DFT results

Calculations on the Cu-P complex formed by replacing two Mo atoms with one Cu and one P in Mo (molybdenum) (space group Im-3m) (108-atom host supercell) with r²SCAN (remark: this method missed its lab check on indium's pairs in Cu and Ag) yield a binding energy E<sub>b</sub> in the most energetically favorable arrangement identified (positive values indicate attraction) of 0.140 eV. With r²SCAN, we obtain for diffusion of the pair of substitutional Si and a vacancy on Cu sites along the Σ5 (310)[001] symmetric tilt grain boundary in θ-CuAl2 (remark: not checked against measurements; the defect's lowest form includes an antisite, and might come apart) a segregation energy referenced to the identical defect in bulk CuAl<sub>2</sub> (negative values favor segregation) of -0.49 eV. Calculations on the dissociation of adsorbed SiH<sub>4</sub> into adsorbed SiH<sub>3</sub> and H on Cl-precovered Rh(211) (5.6 Cl atoms per nm²) (supercell area of 1.07 nm²) with RPBE//rev-vdW-DF2 (remark: an adsorbed state may be short-lived; no saddle, as the path falls straight to the products) yield a proposed-path peak energy vs. separately adsorbed products of 1.78 eV. Calculations on the gas-phase reaction Hf(CH3O)3Cp + Si(OH)(NH2)3 → Hf(OSi(NH2)3)(CH3O)2Cp + CH3OH (second reactant: a molecular model of a silanol on nitride; surface modeled: silicon nitride) with ωB97X-D3(BJ) yield a reaction entropy change ΔS at 298 K and a pressure of 1 bar of -32.3 J/(mol K). With RPBE//r2SCAN+rVV10, we obtain for the removal of one surface atom as GeF(g) on Ge(100)(2×1)-H (one H atop each dimer atom) with 3.1 F per nm² substituted for H (1.28 nm² supercell) (remark: not checked against measurements; an upper bound) a removal energy at the easiest site found, with any ligands taken from the surface of 3.63 eV. With HISS, we obtain for a Sn dopant on a La site (Sn<sub>La</sub>) in hexagonal lanthanum(III) oxide (space group P-3m1) (total magnetization (μB): 0 for q = -1, 1 for q = -2, metastable minimum for q = -1) (remark: one charge is never the lowest (negative U); such values missed their lab check) a Franck–Condon relaxation energy in charge state -1 after a vertical transition from charge state -2 of 2.03 eV. Calculations on B on N's site in h-BN (space group P63/mmc) (at the measured lattice, charge +1, spin 1/2, about C1 symmetry, nucleus: N with 3 B at 1.44 to 1.47 Å, 2.56 Å from the atom with the most spin) with r2SCAN on HSE06 geometries (remark: the state is in doubt; in a test radical the isotropic part was over 25% off the all-electron value) yield an isotropic part of the nitrogen-14 hyperfine tensor of 16.1 MHz and a nitrogen-14 anisotropic hyperfine parameter (A∥ − a)/2 of 3.72 MHz. Calculations on Pd migration by the vacancy mechanism in PtAl2 (space group Fm-3m) (on Al's site, paired with a vacancy of Al) with optB86b-vdW on r2SCAN geometries (remark: not checked against measurements) yield an impurity–vacancy binding energy (positive if attractive) of 0.50 eV. With r2SCAN ΔSCF on r2SCAN+rVV10 geometries, we obtain for a surface O atom (bonded to Ti, and to Zr of the adsorbate; level with the adsorbate-free surface's top heavy atom) beside reacted Zr(NMe2)4 (turned into C8H26N4Zr (with H2 from the slab, on O)) on hydroxylated anatase TiO<sub>2</sub> (001) facet with 4.7 singly coordinated OH groups per nm² (at a coverage of 0.78/nm²) (remark: its lab check passed, but had no case like this; the real surface's full reconstruction is left out; other products may be lower) a BE(O 1s) relative to E<sub>vac</sub> of the surface prior to adsorption (single-line experimental calibration) of 535.34 eV, an O 1s binding energy shift relative to the substrate peak of -0.31 eV, an O 1s CLS in the initial-state approximation, relative to the substrate peak of -0.55 eV and a core-hole screening contribution to the O 1s BE shift relative to the substrate signal of 0.24 eV. Calculations on one He atom captured by the Ni monovacancy in NiAl (nickel monoaluminide) (space group Pm-3m) with r²SCAN (remark: not checked against measurements) yield a log₁₀(N<sub>vac</sub>/N<sub>host</sub>) for a trapped He fraction of 0.5 at T = 100 °C of -40.8, a log₁₀(N<sub>vac</sub>/N<sub>host</sub>) for a trapped He fraction of 0.5 at T = 400 °C of -22.2 and a log₁₀(N<sub>vac</sub>/N<sub>host</sub>) for a trapped He fraction of 0.5 at T = 800 °C of -13.7. With PBEsol, we obtain for antisite disorder in ScSi (space group Cmcm) (long-range order parameter 0.75, where 1 is ordered and 0 random) (remark: the lattice partly rebuilt itself on relaxing; a cell changed shape, which a film might not allow; not fully relaxed) a typical nearest-neighbor distance d(Sc–Sc) of 3.15 Å, a typical interatomic distance from scandium to the closest silicon atom of 2.69 Å and a typical nearest-neighbor distance d(Si–Si) of 2.41 Å. With r2SCAN+rVV10, we obtain for the reaction H2 → H* + H* (dissociative adsorption) on clean GaN(10-10) (0.99 nm² supercell) a ZPE contribution to the surface reaction barrier E<sub>a</sub>, referenced to the adsorbed reactant of 0.01 eV, a difference in zero-point energy between the transition state and the separated reactants of 0.11 eV, a zero-point vibrational energy (ZPVE) correction to the adsorption energy of the reactant before it reacts of 0.10 eV and a zero-point correction to ΔE<sub>rxn</sub>, from the separated reactants to the product of 0.22 eV. Calculations on the gas-phase protolysis Al(CH3)3 + CH3SH → Al(CH3S)(CH3)2 + CH4 with ωB97X-D3(BJ) yield an entropy of activation at 298 K and 1 bar (singlet pathway, from separated reactants) of -166.9 J/(mol K) and a ΔZPVE from the separated reactants to the singlet TS of 2.2 kJ/mol. Calculations on La on Hf's site next to Ta on Hf's site in HfO2 (space group Pca21) (charge -3, spin 1/2, about C1 symmetry, nucleus: Hf with 7 O at 2.07 to 2.50 Å, 3.05 Å from the atom with the most spin) with r2SCAN on HSE06 geometries (remark: the electron may be partly the host's own) yield an atomic spin population (Voronoi partitioning) of 0.111 electrons. With ωB97M-V//ωB97X-D3(BJ), we obtain for the gas-phase dissociation NbF4(NEtMe) → NbF3(NEtMe) + F (remark: not checked against measurements) a bond dissociation energy D_0 of 5.21 eV. With TASK on r2SCAN geometries, we obtain for BAs (F-43m) with 3.12% of the B atoms replaced by Si (1.1×10²¹ cm⁻³) (periodic neutral impurities, r2SCAN lattice of the undoped host, spin-orbit coupling neglected) (remark: the same calculation in HSE06 missed its lab check) a Fermi level with the valence band maximum set to zero of 1.803 eV, a m*<sub>e</sub>,opt of 0.354 m_e and an unscreened plasma energy ħω_p of 2.11 eV.